{"formula": "α-cristobalite SiO2(101) with 4.9 single silanols per nm²", "case": "band of the Si-O stretch of OH bonded to Si and Zr (one mode per cell) at the reacting site after the step Zr-O-H* + HfCl4 → Zr-O-HfCl3* + HCl (earlier: ZrCl4 binds at O-H and loses Cl as HCl, then H2O replaces the grafted group's Cl with OH, releasing HCl (three times)), 1.6 nm² cell", "xc": "DFT-PBEsol", "remark": "not checked against measurements; the product may have lower forms; less sure, as it couples to atoms that were held", "surface-normal component of the infrared intensity per cell [km/mol]": 4.5}
{"formula": "bare (0001)-oriented β-Si3N4 surface", "case": "band of the umbrella of CH3 bonded to Si (2 modes per cell) at the reacting site after the step SiMe3(NMe2) → SiMe3* + NMe2*, 1.5 nm² per periodic cell", "xc": "r²SCAN+rVV10", "remark": "not checked against measurements; the product may have lower forms", "surface-normal component of the infrared intensity per cell [km/mol]": 13}
{"formula": "adsorbate-free monoclinic HfO2(-111)", "case": "band of the antisymmetric Hf-O stretch of O bonded to three Hf (mixed with the skeletal bend at Hf bonded to seven O; one mode per cell) at the reacting site before the step HfCl3* → HfCl2* + Cl* (earlier: HfCl4 dissociates at its bond to Cl), 1.3 nm² per periodic cell", "xc": "rev-vdW-DF2", "remark": "not checked against measurements", "surface-normal component of the infrared intensity per cell [km/mol]": 55}
{"formula": "H-passivated Si(100)-2×1 surface made up of H–Si–Si–H dimers", "case": "band of the symmetric N-C stretch of CH3 bonded to N (2 modes per cell) at the reacting site after the step Si-H* + HfCp(NMe2)3 → Si-Hf(C5H5)(NMe2)2* + HNMe2, 1.2 nm² per periodic cell", "xc": "DFT-PBEsol", "remark": "not checked against measurements; the product may have lower forms; rough, from few k-points", "integrated IR absorption intensity per cell, summed over both in-plane polarisations [km/mol]": 220}